## Ga4As3P [P-43m], neutral As vacancy, 32-atom cell
PBEsol+D3 results
remark: doubtful
net spin magnetisation per cell: 0.124 Bohr magnetons
maximum local spin moment: 0.007 Bohr magnetons

## Ga2AlNP2 [Imm2], neutral P interstitial, 30-atom cell
DFT-PBEsol results
net spin magnetisation per cell: 0.984 Bohr magnetons
maximum local spin moment: 0.194 Bohr magnetons

## KNa2BN2 [I4/mmm], Pb substituting for Na, 1 in 10
DFT (LDA) results
remark: doubtful: the moment doesn't fit the electron count, so bands are partly filled on this k-mesh
net spin magnetisation per cell: 0.847 Bohr magnetons
maximum local spin moment: 0.119 Bohr magnetons

## Te2GeO6 [P21/c], F substituting for O (site 1 of 3), 8.33% F
PBE+D3 results
net spin magnetisation per cell: 1 Bohr magnetons
maximum local spin moment: 0.833 Bohr magnetons

## Se [P3121, trigonal], Vac_Se (q = 0), 27 atoms per supercell
PBE+D3(BJ) results
remark: doubtful: the moment doesn't fit the electron count, so bands are partly filled on this k-mesh
net spin magnetisation per cell: 0.525 Bohr magnetons
maximum local spin moment: 0.070 Bohr magnetons

## MgZn3O4 [P-43m], Cu substituting for Zn, 16.7% Cu
PBE+D3(BJ)+U results
net spin magnetisation per cell: 1 Bohr magnetons
maximum local spin moment: 0.814 Bohr magnetons

## CdZnS2 [P3m1, trigonal], N_S (next to 3 Cd and 1 Zn), 25% N-doped
DFT-r2SCAN results
remark: doubtful: the moment doesn't fit the electron count, so bands are partly filled on this k-mesh
net spin magnetisation per cell: 0.821 Bohr magnetons
maximum local spin moment: 0.293 Bohr magnetons

## EuCoPdAl9 [P-6m2], neutral Pd interstitial, 24-atom cell
DFT-PBEsol results
net spin magnetisation per cell: 14.13 Bohr magnetons
maximum local spin moment: 6.598 Bohr magnetons